{"compound": "Sc₅Au₃", "space_group": "P4/mmm, No. 123", "method": "MACE-MPA-0 (machine-learned potential)", "lowest zone-centre optic mode frequency (negative when imaginary) [cm^-1]": 35.45}
{"compound": "ordered CuGeS₀.₅Se₁.₅", "space_group": "Cmmm, No. 65", "method": "PET-MAD-S 1.6 (machine-learned potential)", "atomic volume [A^3/atom]": 18.3}
{"compound": "ScP", "space_group": "P63/mmc", "system": "started as wurtzite", "method": "TPSS", "calculated band gap [eV]": 0.00, "experiment": "ScP (Fm-3m): band gap = 1.1 eV"}
{"compound": "Fe₂Au₃Ge", "space_group": "P6₃/mmc, No. 194", "system": "on the lattice of Fe2Cu3Ge", "method": "rev-vdW-DF2", "D(E) averaged from about 0.4 eV below to about 0.4 eV above EF [states/eV per atom]": 0.683, "near-EF spin polarization [%]": -55.62, "highest spin magnetic moment among all atomic sites [μ_B]": 2.427}
{"compound": "ordered Hf₀.₅Zr₀.₂₅Ti₀.₂₅O₂", "space_group": "C2/m, No. 12", "method": "MACE-MPA-0 (machine-learned potential)", "atomic volume [A^3/atom]": 12.3}
{"compound": "K₅AuBi₂", "space_group": "R-3m, No. 166", "method": "r2SCAN", "enthalpy of formation [eV per atom]": -0.53}
{"compound": "manganese aluminum", "space_group": "P4/mmm, No. 123", "system": "-0.75% uniaxial strain along [001]", "method": "MS-PBEl", "atomic volume [A^3/atom]": 13.2}
{"compound": "hexagonal ZnIn2S4", "space_group": "P-3m1", "method": "HSE06+D3", "unit cell dimension a [Å]": 3.889, "unit cell dimension c [Å]": 25.07, "ρ_calc [g/cm3]": 4.280, "average nearest-neighbor distance [Å]": 2.416, "experiment": "a = 3.85, c = 24.68 Å (polytype IIa, 300 K); ZnIn2S4 (layered hexagonal): density = 4.38 g/cm³"}